gas-phase reaction VBr4 + NH3 → VBr3(NH2) + HBr by CCSD(T)//PBE0-D3(BJ) (remark: not checked against measurements) => ΔH(298 K) of reaction 30.9 kJ mol⁻¹
gas-phase ligand-exchange reaction SnCl₄ + AlH(CH₃)₂ → SnHCl₃ + Al(CH₃)₂Cl by r2SCAN-D4//ωB97X-D3(BJ) (remark: not checked against measurements) => molar reaction enthalpy ΔrH at T = 298 K -105.4 kJ mol⁻¹
gas-phase reaction MoOI2 → MoI2 + O by RPBE//PBE0-D3(BJ) (remark: not checked against measurements) => enthalpy change for the reaction at 298 K 667.1 kJ mol⁻¹
vapor-phase SiCl₂ insertion into a bond of ZnCl₂ producing Zn(SiCl₃)Cl by r2SCAN-D4//ωB97X-D3(BJ) => molar reaction enthalpy ΔrH at T = 298 K -159.0 kJ mol⁻¹
gas-phase reaction PH2(tBu) + HF → PH(tBu)F + H2 by ωB97M-V//PBE0-D3(BJ) => ΔH(298 K) of reaction -16.7 kJ mol⁻¹, ΔGr at 298 K and 1 bar -12 kJ mol⁻¹, ΔGr at 500 K and 1 bar -8 kJ mol⁻¹, ΔGr at 700 K and 1 bar -5 kJ mol⁻¹
the gas-phase reaction CFCOH → CHF + CO by PBE0-D3(BJ) (remark: not checked against measurements) => enthalpy change for the reaction at 298 K 89.3 kJ mol⁻¹, reaction entropy ΔS at T = 298 K and p = 1 bar 148 J/(mol K)
gas-phase reaction GeI4 + HF → GeFI3 + HI by CCSD(T)//PBE0-D3(BJ) => ΔH(298 K) of reaction 28.9 kJ mol⁻¹
gas-phase reaction Zn(N(CH3)2)(C2H5) → ZnH(C2H5) + CH3NCH2 by CCSD(T)//PBE0-D3(BJ) (remark: not checked against measurements) => enthalpy change for the reaction at 298 K 109.0 kJ mol⁻¹
gas-phase reaction Mo(NtBu)2(OiPr)2 → Mo(NtBu)2H(OiPr) + Me2CO by r2SCAN-D4//PBE0-D3(BJ) (remark: not checked against measurements) => ΔH(298 K) of reaction 147.2 kJ mol⁻¹
gas-phase ligand-exchange reaction SiH₂I₂ + Al(CH₃)₃ → SiHI₂CH₃ + AlH(CH₃)₂ by PW6B95-D3(BJ)//ωB97X-D3(BJ) (remark: not checked against measurements) => molar reaction enthalpy ΔrH at T = 298 K -11.7 kJ mol⁻¹
gas-phase reaction Li(OiPr) → LiH + Me2CO by PBE0-D3(BJ) (remark: not checked against measurements) => ΔH(298 K) of reaction 197.2 kJ mol⁻¹, reaction entropy ΔSr (298 K, 1 bar) 146 J/(mol K)
the gas-phase reaction CH3OH → CH3 + OH by RPBE//PBE0-D3(BJ) => enthalpy change for the reaction at 298 K 359.8 kJ mol⁻¹
gas-phase reaction MoCl5 + SiH4 → MoHCl4 + SiH3Cl by r2SCAN-D4//PBE0-D3(BJ) (remark: not checked against measurements) => ΔH(298 K) of reaction -10.3 kJ mol⁻¹
gas-phase reaction CH3C(CH3)2CH3 → CH3C(CH3)CH3 + CH3 by CCSD(T)//PBE0-D3(BJ) => enthalpy change for the reaction at 298 K 365.2 kJ mol⁻¹
the gas-phase reaction MoOF4 + SiF(OH)(OSiH3)2 → MoO(OSiF(OSiH3)2)F3 + HF, second reactant: a molecular model of a silanol beside a fluoride; surface modeled: silica by r2SCAN-D4//ωB97X-D3(BJ) (remark: not checked against measurements; the new group bends back onto the metal, which a surface may not allow) => molar reaction enthalpy ΔrH at T = 298 K 1.5 kJ mol⁻¹
gas-phase reaction Ru(PF3)5 → Ru(PF3)4 + PF3 by optB88-vdW//PBE0-D3(BJ) (remark: the same calculation in ωB97M-V missed its lab check) => enthalpy change for the reaction at 298 K 149.1 kJ mol⁻¹
the gas-phase protolysis Cu(Me-amd) + HCOOH → Cu(HCOO) + HMe-amd, HMe-amd: N,N'-dimethylacetamidine, Me-amd: N,N'-dimethylacetamidinate by r2SCAN-D4//ωB97X-D3(BJ) (remark: the same calculation in ωB97M-V missed its lab check on transition metals' reaction enthalpies) => molar reaction enthalpy ΔrH at T = 298 K -25.9 kJ mol⁻¹
gas-phase reaction AlH2Cl → AlHCl + H by rev-vdW-DF2//PBE0-D3(BJ) (remark: not checked against measurements) => enthalpy change for the reaction at 298 K 339.4 kJ mol⁻¹
homogeneous gas-phase protolytic reaction between Zn(C₂H₅)₂ and HCOOH producing Zn(C₂H₅)(HCOO) and C₂H₆ by CCSD(T)//ωB97X-D3(BJ) => molar reaction enthalpy ΔrH at T = 298 K -137.7 kJ mol⁻¹
gas-phase ligand-exchange reaction SiF₄ + AlH₃ → SiHF₃ + AlH₂F by PBE0-D3(BJ)//ωB97X-D3(BJ) (remark: not checked against measurements) => molar reaction enthalpy ΔrH at T = 298 K -44.4 kJ mol⁻¹
gas-phase reaction YF3 + H2O → YF2(OH) + HF by PBE0-D3(BJ) (remark: not checked against measurements) => ΔH(298 K) of reaction 54.4 kJ mol⁻¹, reaction entropy ΔSr (298 K, 1 bar) 4 J/(mol K)
gas-phase oxidative addition Rh(C2H4)(acac) + Si2H6 → Rh(C2H4)(SiH3)2(acac), acac: acetylacetonate by ωB97M-V//ωB97X-D3(BJ) (remark: this method missed its lab check on transition metals' reaction enthalpies; the bond is only partly broken in the product) => molar reaction enthalpy ΔrH at T = 298 K -184.2 kJ mol⁻¹, free enthalpy of reaction ΔrG at 100 °C and 1 bar -118.4 kJ mol⁻¹, free enthalpy of reaction ΔrG at 200 °C and 1 bar -100.5 kJ mol⁻¹, free enthalpy of reaction ΔrG at 300 °C and 1 bar -82.7 kJ mol⁻¹, free enthalpy of reaction ΔrG at 400 °C and 1 bar -65.1 kJ mol⁻¹
the gas-phase reaction Bi(NEt2)3 → BiH(NEt2)2 + EtN=CHMe by r2SCAN-D4//PBE0-D3(BJ) (remark: not checked against measurements) => ΔH(298 K) of reaction 77.3 kJ mol⁻¹
gas-phase oxidative addition Rh(C2H4)2(acac) + HCl → RhH(C2H4)2(acac)Cl, acac: acetylacetonate by ωB97M-V//ωB97X-D3(BJ) (remark: this method missed its lab check on transition metals' reaction enthalpies) => molar reaction enthalpy ΔrH at T = 298 K -10.6 kJ mol⁻¹, free enthalpy of reaction ΔrG at 100 °C and 1 bar 40.4 kJ mol⁻¹, free enthalpy of reaction ΔrG at 200 °C and 1 bar 54.1 kJ mol⁻¹, free enthalpy of reaction ΔrG at 300 °C and 1 bar 67.8 kJ mol⁻¹, free enthalpy of reaction ΔrG at 400 °C and 1 bar 81.4 kJ mol⁻¹
gas-phase ligand-exchange reaction MoF₆ + Si₂H₆ → MoHF₅ + SiH₃SiH₂F by ωB97M-V//ωB97X-D3(BJ) (remark: not checked against measurements) => molar reaction enthalpy ΔrH at T = 298 K -5.5 kJ mol⁻¹, free enthalpy of reaction ΔrG at 100 °C and 1 bar -19.9 kJ mol⁻¹, free enthalpy of reaction ΔrG at 200 °C and 1 bar -23.4 kJ mol⁻¹, free enthalpy of reaction ΔrG at 300 °C and 1 bar -26.8 kJ mol⁻¹, free enthalpy of reaction ΔrG at 400 °C and 1 bar -30.2 kJ mol⁻¹
gas-phase reaction Al(Me-amd)(CH3)2 → Al(CH3NC(CH2)NCH3)(CH3) + CH4, Me-amd: N,N'-dimethylacetamidinate by CCSD(T)//PBE0-D3(BJ) (remark: not checked against measurements) => enthalpy change for the reaction at 298 K 132.2 kJ mol⁻¹
the gas-phase ligand exchange Si(OCH3)4 + AlH3 → SiH(OCH3)3 + AlH2(CH3O) by ωB97M-V//ωB97X-D3(BJ) (remark: not checked against measurements) => molar reaction enthalpy ΔrH at T = 298 K -14.4 kJ mol⁻¹, free enthalpy of reaction ΔrG at 100 °C and 1 bar -30.4 kJ mol⁻¹, free enthalpy of reaction ΔrG at 200 °C and 1 bar -35.1 kJ mol⁻¹, free enthalpy of reaction ΔrG at 300 °C and 1 bar -39.8 kJ mol⁻¹, free enthalpy of reaction ΔrG at 400 °C and 1 bar -44.6 kJ mol⁻¹
gas-phase reaction Al(EtCp)(CH3)2 → Al(CH3)3 + cyclo[C(CH2)CHCHCHCH] by CCSD(T)//PBE0-D3(BJ) (remark: not checked against measurements) => enthalpy change for the reaction at 298 K 142.4 kJ mol⁻¹
gas-phase ligand-exchange reaction SiHCl₃ + SiH(CH₃)₃ → SiH₂Cl₂ + SiCl(CH₃)₃ by ωB97M-V//ωB97X-D3(BJ) (remark: not checked against measurements) => molar reaction enthalpy ΔrH at T = 298 K -21.1 kJ mol⁻¹, free enthalpy of reaction ΔrG at 100 °C and 1 bar -22.5 kJ mol⁻¹, free enthalpy of reaction ΔrG at 200 °C and 1 bar -22.9 kJ mol⁻¹, free enthalpy of reaction ΔrG at 300 °C and 1 bar -23.3 kJ mol⁻¹, free enthalpy of reaction ΔrG at 400 °C and 1 bar -23.7 kJ mol⁻¹
gas-phase reaction RuO4 → RuO3 + O by RPBE//PBE0-D3(BJ) (remark: not checked against measurements) => enthalpy change for the reaction at 298 K 449.6 kJ mol⁻¹
the gas-phase reaction Nb(CH3O)5 → NbO(CH3O)4 + CH3 by ωB97M-V//PBE0-D3(BJ) (remark: not checked against measurements) => enthalpy change for the reaction at 298 K 347.6 kJ mol⁻¹
the gas-phase addition MoOF4 + H2O → Mo(OH)2F4 by CCSD(T)//ωB97X-D3(BJ) (remark: not checked against measurements) => molar reaction enthalpy ΔrH at T = 298 K 61.7 kJ mol⁻¹